Task: estimate the HSE result for substitutional Mn on the Ga site adjacent to a Li interstitial defect in wurtzite gallium nitride (P6<sub>3</sub>mc) (charge +1, spin 2, about C1 symmetry, nucleus: Ga with 4 N at 1.93 to 1.96 Å, 3.01 Å from the atom with the most spin) (remark: the sign means little, as η is near 1).
Answer: e²qQ/h for ⁶⁹Ga -7.48 MHz and η 0.93

Q: What does DD-PBE0 on HSE06 geometries give for substitutional C on the O site adjacent to substitutional S on the O site in beta-gallium oxide (charge +1, spin 1/2, on the O site with 3 Ga at a mean 1.91 Å and the O site with 3 Ga at a mean 1.91 Å, about C1 symmetry, nucleus: Ga with 5 O at 1.92 to 2.03 Å, 4.29 Å from the atom with the most spin) (remark: this charge is never the stable one)?
A: The e²qQ/h for ⁶⁹Ga is 25.8 MHz and the spin-up minus spin-down electron count in the atom's Voronoi cell is 0.014 electrons.